[r2SCAN+rVV10] Ti0.61La0.39O1.805 glass (remark: a learned potential made the glass): electronic dielectric constant = 4.78, total static dielectric constant = 28.7
[r2SCAN+rVV10] Ti0.71Nb0.09Te0.2O2.045 glass (remark: a learned potential made the glass): electronic dielectric constant = 5.02, total static dielectric constant = 25.5
[r2SCAN+rVV10] amorphous Sn6Se94 (remark: a learned potential made the glass): electronic dielectric constant = 7.55, total static dielectric constant = 9.55
[r2SCAN+rVV10] amorphous 58.8SiO2·17.6La2O3·23.5HfO2 (remark: a learned potential made the glass): electronic dielectric constant = 3.23, total static dielectric constant = 12.7